According to DFT-PBE, Cl1 F4 P1 [P4/nmm, no. 129] (remark: doubtful) has a hole conductivity effective mass (directional harmonic mean) of 4.481 m0.

At the rVV10 level, Se1 Te1 W1 [Cm, no. 8] (biaxially strained by +0.8% in the (001) plane) shows a hole conductivity effective mass (directional harmonic mean) of 1.201 m0, an energy relative to the unstrained structure of 0.954 meV/atom and a mean in-plane stress (negative in compression) of 0.772 GPa.

At the DFT-PBEsol level, a sheet of Zr4S5Se3 (+0.8% biaxial strain in its plane) shows a hole conductivity effective mass (directional harmonic mean) of 0.214 m0, an energy relative to the unstrained structure of 1.265 meV/atom and a mean normal membrane stress (tension positive) of 0.687 N/m.

According to DFT-PBE, Li3PS4 [I-42m] (-0.75% biaxial strain in the (110) plane) (remark: doubtful) has a hole conductivity effective mass (directional harmonic mean) of 1.415 m0.

At the DFT-PBE level, Li2 Nb1 O6 Ta1 [R-3, no. 148] (under 9 GPa) (remark: doubtful) shows a hole conductivity effective mass (directional harmonic mean) of 1.614 m0.

At the DFT-PBEsol level, Mg3CdZn4O8 [Pm] (+2% uniaxial strain along [001], other dimensions held) shows a hole conductivity effective mass (directional harmonic mean) of 0.652 m0, an energy relative to the unstrained structure of 3.045 meV/atom and a longitudinal stress in uniaxial tension (+) or compression (−) of 4.238 GPa.

According to PBE+D3(BJ), Cd2 Cl3 P3 Zr2 [C2/m, no. 12] (remark: doubtful) has a hole conductivity effective mass (directional harmonic mean) of 1.090 m0.

At the PBE+D4 level, Ca1 Cl2 H2 Rb2 [P4/mmm, no. 123] (remark: doubtful) shows a hole conductivity effective mass (directional harmonic mean) of 2.215 m0.

At the DFT-PBE level, PbCdS2 [P3m1] shows a hole conductivity effective mass (directional harmonic mean) of 0.797 m0.

According to DFT (r2SCAN), cubic perovskite yttrium orthoaluminate [Pm-3m, no. 221] has a hole conductivity effective mass (directional harmonic mean) of 0.752 m0.

At the DFT (r2SCAN) level, ordered GeSe0.5Te0.5 [Pmn21, no. 31] shows a hole conductivity effective mass (directional harmonic mean) of 0.215 m0.

At the DFT (LDA) level, Mg3Zn2O5 [I4/mmm] shows a hole conductivity effective mass (directional harmonic mean) of 0.806 m0.

At the DFT (r2SCAN) level, CdZnGe2O6 [R3] (remark: doubtful) shows a hole conductivity effective mass (directional harmonic mean) of 2.519 m0.

According to DFT (r2SCAN), Mg1 O6 Si2 Zn1 [C2/c, no. 15] (strained +0.75% in shear between [100] and [010]) (remark: doubtful) has a hole conductivity effective mass (directional harmonic mean) of 4.763 m0.

At the DFT (r2SCAN) level, O5 Sn1 W1 [Cc, no. 9] (-1% uniaxial deformation along [010]) (remark: doubtful) shows a hole conductivity effective mass (directional harmonic mean) of 7.590 m0.

According to DFT-PBE, β-Y2Si2O7 [C2/m] (remark: doubtful) has a hole conductivity effective mass (directional harmonic mean) of 2.598 m0.

According to r²SCAN+D3(BJ), orthorhombic SiSe2 [Ibam] (-1.5% biaxial strain in the (001) plane) has a hole conductivity effective mass (directional harmonic mean) of 1.200 m0, an energy relative to the unstrained structure of 1.218 meV/atom and a mean in-plane stress (negative in compression) of -0.439 GPa.

According to DFT-PBEsol, Ba5 P4 [Pnma, no. 62] (+1.6% uniaxial deformation along [001]) has a hole conductivity effective mass (directional harmonic mean) of 0.676 m0, an energy relative to the unstrained structure of 1.453 meV/atom and a longitudinal stress in uniaxial tension (+) or compression (−) of 0.918 GPa.

At the DFT-PBEsol level, vacancy-ordered double perovskite cesium platinum iodide (+2.4% (111) biaxial strain, out-of-plane dimension fixed) (remark: doubtful) shows a hole conductivity effective mass (directional harmonic mean) of 0.888 m0.

At the LAK level, Au1 Cl6 K2 Sb1 [Fm-3m, no. 225] shows a hole conductivity effective mass (directional harmonic mean) of 0.302 m0.

According to revTPSS, Hf1 La1 N1 O2 [Pmma, no. 51] (under 9 GPa) has a hole conductivity effective mass (directional harmonic mean) of 0.559 m0.

At the mBJ level, cubic perovskite KNiF3 [Pm-3m] (-2.4% uniaxial strain along [110]) (remark: doubtful) shows a hole conductivity effective mass (directional harmonic mean) of 8.422 m0.

At the DFT (LDA) level, ordered Mg0.5Zn0.5O [Cm, no. 8] (biaxially strained by -1% in the (010) plane) shows a hole conductivity effective mass (directional harmonic mean) of 0.855 m0, an energy relative to the unstrained structure of 1.272 meV/atom and a mean in-plane stress (negative in compression) of -1.700 GPa.

According to DFT (r2SCAN), Cd2ZnS3 [I-4m2] (+3% uniaxial strain along [100]) has a hole conductivity effective mass (directional harmonic mean) of 0.396 m0, an energy relative to the unstrained structure of 3.706 meV/atom and a longitudinal stress in uniaxial tension (+) or compression (−) of 1.746 GPa.